{"formula": "Pt₃CaB", "sg": "P6̄m2", "case": "neutral interstitial O atom (Oᵢ), 30-atom supercell", "xc": "HSE12s", "DOS near EF (about ±0.4 eV) [states/eV per atom]": 0.218}
{"formula": "ReWNb₂Se₈", "sg": "Pmm2", "case": "neutral Re-on-Nb antisite defect (ReNb) (site 2 of 2), 24-atom supercell", "xc": "LDA", "DOS near EF (about ±0.4 eV) [states/eV per atom]": 0.368, "net spin magnetic moment per cell [μB]": 0.012, "highest spin moment of any atom [μB]": 0.001}
{"formula": "Bi₄InSe₇", "sg": "P3̄m1", "case": "neutral vacant Se site (VSe) (site 3 of 4), 36-atom supercell", "xc": "r²SCAN+SOC", "DOS near EF (about ±0.4 eV) [states/eV per atom]": 0.341}
{"formula": "alpha-WC", "xc": "vdW-DF-cx", "DOS near EF (about ±0.4 eV) [states/eV per atom]": 0.168}
{"formula": "SnCo₂Mn", "sg": "Fm3̄m", "case": "Ni substituting for Co (NiCo), 1-in-16 replacement", "xc": "LDA", "DOS near EF (about ±0.4 eV) [states/eV per atom]": 0.563, "net spin magnetic moment per cell [μB]": 40.41, "highest spin moment of any atom [μB]": 3.084}
{"formula": "In₅AgY", "sg": "P4/mmm", "case": "Zn substituting for In (ZnIn) (12-fold site), 1-in-20 replacement", "xc": "PBEsol", "DOS near EF (about ±0.4 eV) [states/eV per atom]": 0.412}
{"formula": "Pt9AgCu2", "sg": "P4/mmm", "case": "neutral Ag-on-Cu antisite, 48-atom cell", "xc": "PBEsol", "DOS near EF (about ±0.4 eV) [states/eV per atom]": 0.845}
{"formula": "Cu₃Ni", "sg": "C2/m", "xc": "M06-SX", "DOS near EF (about ±0.4 eV) [states/eV per atom]": 0.183}
{"formula": "Ni₂Sr₂As₂N", "sg": "C2/m", "xc": "rev-vdW-DF2", "DOS near EF (about ±0.4 eV) [states/eV per atom]": 0.623}
{"formula": "Y8As3PS3", "sg": "R-3m", "xc": "LDA", "DOS near EF (about ±0.4 eV) [states/eV per atom]": 0.377}
{"formula": "Pd5Sn2", "sg": "C2/c", "case": "In substituting for Sn, 1 in 8", "xc": "rev-vdW-DF2", "DOS near EF (about ±0.4 eV) [states/eV per atom]": 0.393}
{"formula": "Ni₄CrZr", "sg": "F4̄3m", "case": "neutral Ni-on-Cr antisite defect (NiCr), 24-atom supercell", "xc": "HSE06", "remark": "not the ground state", "DOS near EF (about ±0.4 eV) [states/eV per atom]": 0.418, "spin polarisation of the electronic states near the Fermi level [%]": -14.23, "net spin magnetic moment per cell [μB]": 19.52, "highest spin moment of any atom [μB]": 3.832}